## a free-standing (001) film of 6 cation layers cut from polar orthorhombic (Pca21) Hf0.5Zr0.5O2, polar axis c, Hf and Zr in alternate planes, 1×2 cell, with 2 × (OH⁻ added on the positive face and H⁺ added on the negative face), doped with 1 Ti for Hf per 53 Å² cell, dopants in the outermost cation layer at the polarization's positive face
one-shot HSE06 on r2SCAN+rVV10 orbitals and geometries results
remark: not checked against measurements
E_sol (from rutile TiO₂, releasing m-HfO₂): -0.645 eV per Ti